DFT results

crystal	space group	method	volume [Å³ per atom]
Mg3ZnIn8S16	P2/m	DFT-r2SCAN	22.1
CsLiNi12Ta2O18	C2/m	r²SCAN+U	11.6